amorphous HfO2 film surface with an areal OH density of 6.7/nm², reaction C2H5S* + H* → EtSH at a full inhibitor layer of ethanethiol (bound by EtSH + OH* → C2H5S* + H2O; 3.3 per nm²), in-plane cell area 1.19 nm²
functional: transition-state theory on optB88-vdW//r2SCAN+rVV10
remark: r2SCAN+rVV10 missed its lab check on layers' densities and losses; one patch of a glass that a learned potential made; the reference surface relaxed to a lower form
log10 of the net rate per site in s⁻¹, ignoring competing reactions (150 °C): -7.3
log10 of the net rate per site in s⁻¹, ignoring competing reactions (250 °C): -2.5
log10 of the net rate per site in s⁻¹, ignoring competing reactions (350 °C): 0.7
log10 of the net rate per site in s⁻¹, ignoring competing reactions (450 °C): 3.0

the reaction Al(N(CH3)2)(CH3)2* → Al(N(CH3)2)(CH3)* + CH3* on Mo(110)
functional: harmonic transition-state theory on optB88-vdW//rev-vdW-DF2
remark: the same calculation in rev-vdW-DF2 missed its lab check on barriers; no saddle, as the path falls straight to the products
log10 of the backward rate constant in s⁻¹ (300 °C, per site at unit coverages): 8.5
log10 of the reaction probability per collision from the gas (300 °C): 0.0

low-density amorphous structure of InGaZnO4 at 5.24 grams per cubic centimetre, Zn atom (neighbours O at 1.96, 1.99, 2.03 and 2.05 Å; nearest metal In at 3.16 Å; 2.34 Å from the defect) at an O vacancy (charge +2; the missing O was bonded to 2 In and 2 Zn; nearest metals Zn at 2.3 Å, In at 2.5 Å, Zn at 3.1 Å, Ga at 3.3 Å and In at 3.3 Å)
functional: DFT (r2SCAN)
remark: not checked against measurements; a learned potential made the glass; without the cell's charged background, about 0.2 eV higher per unit of positive charge; with the core hole its sign may differ
initial-state Zn 1s binding-energy shift (relative to its element's mean in the defect-free film): 0.66 eV
initial-state Zn 1s binding-energy shift (relative to the same atom without the defect): 0.62 eV

noncrystalline Al2O3 having OH at an areal density of 7.2 per nm², plus the surface species produced by Ru(dmbd)(CO)3 → Ru(dmbd)(CO)2* + CO, reaction Ru(dmbd)(CO)2* + H2 → RuH(CO)2(dmbd·H)*, 1.11 nm² supercell, gas pressure 10 Pa
functional: transition-state theory on optB88-vdW//r2SCAN+rVV10
remark: not checked against measurements; a higher saddle may lie on the way; an unconfirmed saddle; from a constrained structure, not a true saddle; one patch of a glass that a learned potential made; the product can fall back, so it assumes a further step that takes 1 s; the slab has a lower form
log10 of the net rate per site in s⁻¹, ignoring competing reactions (150 °C): -10.4
log10 of the net rate per site in s⁻¹, ignoring competing reactions (250 °C): -10.3
log10 of the net rate per site in s⁻¹, ignoring competing reactions (350 °C): -10.2
log10 of the net rate per site in s⁻¹, ignoring competing reactions (450 °C): -10.2

gas-phase dissociative electron attachment e⁻ + MoCp2(OH)2 → MoCp2(OH) + OH⁻
functional: B2GP-PLYP-D3(BJ)//ωB97X-D3(BJ)
remark: not checked against measurements
thermochemical threshold energy at 0 K: 1.33 eV

RhO2 in P42/mnm
functional: r2SCAN+rVV10//rev-vdW-DF2
remark: not checked against measurements; open d shells are described poorly without a U
harmonic free energy of formation at 200 °C (from solid Rh and O2 gas at 1 bar): -0.681 eV/atom
harmonic free energy of formation at 300 °C (from solid Rh and O2 gas at 1 bar): -0.617 eV/atom
harmonic free energy of formation at 400 °C (from solid Rh and O2 gas at 1 bar): -0.552 eV/atom

pristine W(110), reaction Mo(CO)6 → Mo(CO)5* + CO* at a full inhibitor layer of 2,2,6,6-tetramethyl-3,5-heptanedione (enol) (bound by Hthd → C11H19O2* + ½ H2; 1.3 per nm²), in-plane cell area 1.48 nm²
functional: optB88-vdW//r2SCAN+rVV10
remark: not checked against measurements
reaction energy (from the separated reactants to the adsorbed products): -2.87 eV

GaAs in F-43m, in tension along [100], other stresses relaxed
functional: DFT (r2SCAN)
remark: not checked against measurements
engineering tensile strain at the peak stress: 32.5 %

La/Cl co-substituted anatase TiO2 with 2 La on the Ti sublattice and 2 Cl on the O sublattice per 8 f.u., lowest in energy of the arrangements tried, relaxed to σij = 0, P-1 space group
functional: r2SCAN+rVV10
remark: not checked against measurements; the anatase cell is probably only metastable; the anatase cell is partly reconstructed
effective coordination number of Ti: 4.6
largest displacement of Ti from its ideal site: 0.79 Å
largest displacement of O from its ideal site: 1.07 Å
largest displacement of Cl from its ideal site: 1.31 Å

H-terminated Si(001)-(2×1) except at the reaction site, reaction Si2H5* + H* → SiH2* + SiH4(g) (elimination from an adsorbed fragment; the group's SiH3 leaves with the other site's H, and its Si atom bonds to that site) at the two atoms of one dimer (Si-Si2H5 and Si-H), in-plane supercell area 2.36 nm²
functional: HSE06-D3(BJ)//r2SCAN+rVV10
remark: not checked against measurements
activation barrier: 2.58 eV
reverse barrier (from the adsorbed products): 1.44 eV

the reaction SiI3N(CH3)2* → N(CH3)2* + SiI3* on Si-terminated NbSi2(10-12)
functional: harmonic transition-state theory on RPBE//rev-vdW-DF2
remark: only an estimate, as no saddle converged; further bonds break past the saddle; the reactant is unbound in this method, so this means little
log10 of the forward rate constant in s⁻¹ (200 °C): 11.0
log10 of the forward rate constant in s⁻¹ (300 °C): 11.3
log10 of the forward rate constant in s⁻¹ (400 °C): 11.6

C in Fd-3m, No. 227, substitutional Ca, net charge -2 e
functional: hybrid DFT (HSE06)
remark: from a small supercell, whose images affect the defect strongly
distance from Ca to C (the 4 nearest C): 1.94 Å
stretching force constant between Ca and C (the 4 nearest C): 27.1 eV/Å²

bare 4H-SiC(11-20), surface Si atom (bonded to 4 C; 1.5 Å below the surface's top heavy atom; one of 8 alike)
functional: HSE06 ΔSCF on r2SCAN+rVV10 geometries
core-level Si 2p3/2 binding energy (from the vacuum level, calibrated to one measured line): 105.44 eV
core-level Si 2p3/2 binding-energy shift (relative to the substrate's own line): -0.12 eV

a single Si adatom on bare TiN(111), ending in Ti
functional: rev-vdW-DF2
remark: the same calculation in r2SCAN+rVV10 missed its lab check on barriers; the program warned about an electronic state
hopping diffusion barrier in the easiest direction: 0.278 eV

Mo(CO)6 adsorbed on (112)-oriented, Si-terminated tetragonal MoSi2 after predeposition of 15.7 Si atoms per nm², slab cell with a surface area of 1.65 nm²
functional: rev-vdW-DF2
remark: the surface itself rearranges; the layer rearranges into a lower form than its reference; the search may have missed a lower arrangement of the layer; the layer is metastable
net Bader charge on the adsorbate: -0.07 e
work function change on adsorption: 0.06 eV
highest harmonic wavenumber of the adsorbate: 2096 cm-1

Mo3Sb7 in Im-3m, No. 229, r2SCAN-relaxed structure
functional: HSE06 + Boltzmann transport with a constant mean free path
remark: the same calculation in r2SCAN missed its lab check
ordinary weak-field Hall coefficient at 295 K (negative if electron-like): 0.597 ×10⁻¹⁰ m³/C

transition state for the gas-phase abstraction reaction SiCl(CH3)3 + H → SiCl(CH2)(CH3)2 + H2, on the doublet potential energy surface
functional: ωB97X-D3(BJ)
magnitude of the imaginary frequency: 1445 cm-1
total Hirshfeld charge on the first reactant's atoms: 0.02 e
net spin population on the first reactant's atoms: 0.59

dissociation of adsorbed CH3CHO into adsorbed CH2CHO and H on Cu(111)
functional: harmonic transition-state theory on rev-vdW-DF2
remark: this method missed its lab check on barriers
log10 of the forward rate constant in s⁻¹ (200 °C): 2.9
log10 of the forward rate constant in s⁻¹ (300 °C): 4.4
log10 of the forward rate constant in s⁻¹ (400 °C): 5.4
log10 of the backward rate constant in s⁻¹ (300 °C, per site at unit coverages): 6.7
log10 of the reaction probability per collision from the gas (300 °C): -8.6

O vacancy with added H near the HfO2/Si(001) interface, 0.3 Å into the amorphous HfO2 from interface 1, the upper (001) face of Si against HfO2
functional: hybrid DFT (HSE06)
remark: one site in one model; this method missed its lab check
isotropic Si-29 hyperfine coupling of the atom with the most spin (charge state 0): -185.3 MHz

gas-phase dissociative ionization e⁻ + TiCl3(SMe) → TiCl2(SMe) + Cl⁺ + 2 e⁻
functional: PBE0-D3(BJ)//ωB97X-D3(BJ)
remark: not checked against measurements
thermochemical threshold energy at 0 K: 16.96 eV

Ru(0001), with a quarter layer of O in hcp hollows (2×2), C atom (bonded to H, N and C; one of 2 alike) of intact adsorbed pyridine, coverage 0.99 per nm²
functional: r2SCAN on r2SCAN+rVV10 geometries
Bader charge of C (ground state): 0.49 e
Bader charge of C (with the core hole, counting its charge): -0.76 e
adsorbate's gain of Bader electrons with the core hole (which overstates the charge transfer): 0.77

gas-phase dissociative electron attachment e⁻ + GaMe2(NC4H8) → GaMe(NC4H8)⁻ + CH3, ligand: pyrrolidino
functional: B2GP-PLYP-D3(BJ)//ωB97X-D3(BJ)
remark: not checked against measurements
thermochemical threshold energy at 0 K: 2.00 eV

gaseous GaHCl2, name: dichlorohydridogallium
functional: ωB97M-V without VV10//ωB97X-D3(BJ)
dipole moment: 1.80 D

binding of I⁻ to [AgI(H2O)] in water to give [AgI2]⁻ and H2O
functional: r2SCAN-D4/SMD//B3LYP-D4 with no outer waters
remark: the same calculation in ωB97M-V/SMD missed its lab check; the method's mean absolute error on like measurements is 8.8 log units
log10 of the binding constant at 25 °C: 10.5